{"compound": "Pt2Cu", "space_group": "C2/c", "system": "keeping the Al2Cu lattice", "method": "GGA-PBEsol", "calculated energy band gap [eV]": 0.0}
{"compound": "CsInCl2", "space_group": "R-3m", "method": "DFT-LDA", "formation energy [eV atom⁻¹]": -1.5}
{"compound": "TiHfMoC3", "space_group": "Imm2", "method": "PET-OMAD-S (machine-learned potential)", "formation energy [eV atom⁻¹]": -0.7}
{"compound": "LiHTe", "space_group": "Ama2", "method": "r2SCAN+D4", "formation energy [eV atom⁻¹]": -0.5}
{"compound": "GeTe", "space_group": "Pmn2_1", "method": "optB88-vdW", "remark": "without LO-TO splitting", "ω_max(Γ) [cm⁻¹]": 138, "measured": "GeTe (rhombohedral, R3m): highest zone-centre phonon 140 cm⁻¹ (A1 mode, Raman)"}
{"compound": "ZrMoPt4", "space_group": "Pmmm", "method": "PET-MAD-S 1.6 (machine-learned potential)", "softest optical mode frequency at q = 0 (negative if unstable) [cm⁻¹]": 72.19}
{"compound": "BaWO4", "space_group": "I41/amd", "method": "RS-DDH", "calculated energy band gap [eV]": 7.6}
{"compound": "Ti2Mo2SSe7", "space_group": "P3m1", "method": "rVV10", "calculated energy band gap [eV]": 0.0}
{"compound": "Ga4P3As", "space_group": "P3m1", "method": "GGA-PBEsol", "remark": "doubtful", "static dielectric constant ε_0": 13}
{"compound": "SrZrAu2Zn2", "space_group": "P-3m1", "method": "r²SCAN", "cell volume per atom [Å³/atom]": 22}
{"compound": "TiMoReS6", "space_group": "Cm", "system": "P = 3 GPa", "method": "rVV10", "remark": "without LO-TO splitting", "ω_max(Γ) [cm⁻¹]": 410}
{"compound": "In2C3N6", "space_group": "C2/m", "system": "keeping the Y2C3N6 lattice", "method": "r²SCAN", "remark": "without LO-TO splitting", "ω_max(Γ) [cm⁻¹]": 2033}
{"compound": "LaAg2InO4", "space_group": "P-3m1", "method": "GGA-PBEsol", "compression modulus [GPa]": 105}
{"compound": "AlGa3P2Sb2", "space_group": "C2", "system": "-2% biaxial strain in the (100) plane", "method": "CAM-B3LYP", "calculated energy band gap [eV]": 4.1}
{"compound": "W2Mo", "space_group": "Fmmm", "method": "GGA-PBEsol", "electron-phonon mass enhancement parameter λ": 0.334, "electronic mean free path ℓ at 300 K [nm]": 14.92}
{"compound": "Zr3Au2Ga", "space_group": "P4/mmm", "method": "GGA-PBEsol", "C33 [GPa]": 212.7, "C44 [GPa]": 87.42, "intraband plasma frequency ω_p (isotropic average) [eV]": 5.385, "ab-plane unscreened plasma frequency [eV]": 6.186, "free-carrier plasma energy in the c direction [eV]": 3.234, "ρ × λ (directional average) [10⁻¹⁶ Ω m²]": 9.819}